## clean TiN(100), F atom (bonded to Mo; 3.9 Å above the adsorbate-free surface's top heavy atom) of intact adsorbed MoF6, 0.86 nm⁻² coverage
r2SCAN+rVV10 results
F-Mo bond distance: 1.90 Å

## clean (100) facet of the cubic polymorph of TaN (distorted structure), F atom (in F6Mo; bonded to Mo; one of 2 alike) of reacted MoF6 (split into F5Mo (on N and Ta) and F (on Ta)), 0.65 nm⁻² coverage
r2SCAN+rVV10 results
remark: the thin slab distorts; the surface is metastable, as it has a lower form; other products may be lower
F-Mo bond distance: 1.87 Å
z − z(top heavy atom of the adsorbate-free surface): 3.0 Å

## clean α-Al2O3(0001), F atom (in F5Mo; bonded to Mo, and to Al of the surface; one of 3 alike) of the adsorbed product of the step MoF6 → MoF5* + F*, 0.73 nm⁻² coverage
r2SCAN+rVV10 results
remark: the product may have lower forms
F-Mo bond distance: 2.19 Å
length of the F-Al bond to the substrate: 1.76 Å
z − z(top heavy atom of the adsorbate-free surface): 1.8 Å

## amorphous HfO2 with 6.7 OH per nm², F atom (bonded to Mo; one of 5 alike) of intact adsorbed MoF6, coverage 0.84 per nm²
r2SCAN+rVV10 results
remark: one small patch, and a learned potential made the glass; partly dissociated, with a bond stretched by over 18%; a bond of the surface opens
F-Mo bond distance: 1.89 Å
z − z(top heavy atom of the adsorbate-free surface): 1.6 Å

## Si3N4(0001) (β phase, NH2: 6.0 nm⁻², NH: 6.0 nm⁻²), F atom (in F5Mo; bonded to Mo; 2.1 Å above the adsorbate-free surface's top heavy atom; one of 4 alike) of reacted MoF6 (split into F5H2MoN (with NH2 from the slab, with no bond to the surface) and F (on Si)), 0.67 nm⁻² coverage
r2SCAN+rVV10 results
remark: other products may be lower
F-Mo bond distance: 1.87 Å

## bare RuAl(110), F atom (bonded to Mo, and to Ru of the surface) of intact adsorbed MoF6, coverage 1.00 per nm²
r2SCAN+rVV10 results
remark: partly dissociated, with a bond stretched by over 18%; at best metastable, as a reacted form is lower
F-Mo bond distance: 1.93 Å
length of the F-Ru bond to the substrate: 2.25 Å
z − z(top heavy atom of the adsorbate-free surface): 2.2 Å

## adsorbate-free Rh(111), F atom (bonded to Mo, and to Rh of the surface; one of 4 alike) of intact adsorbed MoF6, 1.01 nm⁻² coverage
r2SCAN+rVV10 results
F-Mo bond distance: 2.10 Å
length of the F-Rh bond to the substrate: 2.05 Å
z − z(top heavy atom of the adsorbate-free surface): 2.0 Å

## adsorbate-free Ir(111), F atom (in F5Mo; bonded to Mo, and to Ir of the surface; one of 2 alike) of the adsorbed product of the step MoF6 → MoF5* + F*, 0.98 nm⁻² coverage
r2SCAN+rVV10 results
remark: the product may have lower forms
F-Mo bond distance: 2.16 Å
length of the F-Ir bond to the substrate: 2.08 Å
z − z(top heavy atom of the adsorbate-free surface): 2.1 Å